Calculated properties

compound	system	method	remark	e²qQ/h (⁹¹Zr) [MHz]	net unpaired spin inside the atomic Voronoi polyhedron [electrons]
m-zirconia	nearest-neighbor $\mathrm{Al_{Zr}}$–$\mathrm{C_{O}}$ pair, charge 0, spin 1/2, on the O site with 3 Zr at a mean 2.09 Å, about C1 symmetry, nucleus: Zr with 7 O at 2.03 to 2.34 Å, 3.31 Å from the atom with the most spin	r2SCAN on HSE06 geometries	this charge is never the stable one	28.8	0.013